First-principles data

[r2SCAN] Sn-substituted InN (P63mc, In-site dopant fraction 2.78%, dopant density 8.9×10²⁰ cm⁻³), periodic doping, neutral charge state, lattice vectors held at pristine r2SCAN values, 3m symmetry at the dopant (remark: not checked against measurements): interatomic distance from Sn averaged over its first nearest neighbors (1NN) = 2.093 Å, min. NN distance of Sn = 2.092 Å, longest Sn nearest-neighbor bond length = 2.096 Å, displacement of the Sn atom from its ideal lattice site = 0.00 Å, mean NN distance dNN of the replaced atom (undoped host) = 2.163 Å